Computed values

1. InGaZnO₄ in a low-density amorphous state at 5.24 g/cm³, O atom (bonded to 2 Ga and 1 Zn; 2.78 Å from the defect) at an O vacancy (charge 0; the missing O was bonded to 1 In, 1 Ga and 1 Zn; nearest metals Ga at 1.5 Å, In at 1.9 Å, Zn at 3.0 Å, Zn at 3.4 Å and Zn at 3.7 Å): HSE06 on r2SCAN geometries (remark: such values missed their lab check; a learned potential made the glass) ¹⁷O quadrupole coupling C_Q (eQV_zz/h) 5.52 MHz